Calculated properties

strained cells' stresses (r2SCAN) predicts that Sc₄C₃ in #220 has a longitudinal elastic constant supplied to AMSET of 212 GPa.
Boltzmann equation in r2SCAN predicts that PbNd3MgSb3O14 in R-3m (temperature: 300) has an avg. lattice thermal conductivity (LTC) at room temperature with the r2SCAN meta-GGA of 2.73 W/(m K), a smallest principal value of the lattice thermal conductivity tensor at room temperature from the Boltzmann transport equation with r²SCAN of 2.61 W/(m K), a κL anisotropy (max/min) at room temperature from the r²SCAN phonon BTE of 1.07, a r2SCAN average phonon linewidth-to-frequency ratio at room temperature of 2.8 % and an off-diagonal share of the lattice thermal conductivity at room temperature from r2SCAN Boltzmann transport of 17.00 %.
Boltzmann equation in PET-MAD, on a structure that the potential relaxed and DFT didn't predicts that Y3Sb5O12 in I-43m (temperature: 300) has a κC/(κP + κC) at room temperature (phonon BTE, ML potential) of 27.75 %, a four-phonon scattering fraction for heat-carrying phonons at room temperature (BTE, MLIP) of 4.3 %, a phonon MFP at 50% of cumulative κL at room temperature from the Boltzmann transport equation with an MLIP of 51.8 nm, a lattice thermal conductivity along the a axis at room temperature from the Boltzmann transport equation with a machine learning interatomic potential of 1.98 W/(m K), a lattice thermal conductivity along the b axis at room temperature from the Boltzmann transport equation with a machine-learning potential of 1.98 W/(m K) and a c-axis lattice thermal conductivity at room temperature from the Boltzmann transport equation with a machine-learned potential of 1.98 W/(m K).
DFT (PBEsol) predicts that the (011̄2) Ti₃Cr₄C₇ surface in #166 (spin polarization neglected) has a vacuum work function of 4.23 eV.
DFT (r2SCAN) gives Sc₃Hf₄Ir₄Pt₃Sb₇ in #160 a modulus of rigidity of 70 GPa and a Young's modulus of 181 GPa.
DFT (r2SCAN) gives the (101) Ge₃P₄ surface in #121 (remark: may be polar) an E_surf of 0.70 J/m².
DFT (r2SCAN) gives the (010) Nb₅Ni₂B₅ surface in #63 (spin polarization neglected) an E_surf of 3.27 J/m².
DFT (r2SCAN) gives the (20-23) surface of Mg9Si5 in P63/m an E_surf of 0.92 J/m².